According to HSE06 hybrid DFT, Cs2CaCdBr6 (space group Fm-3m) has a computed lowest direct band-gap energy E_dir of 4.017 eV.
According to revPBE0, Cd2HgZn3Se6 (space group P3m1) has a computed lowest direct band-gap energy E_dir of 1.932 eV.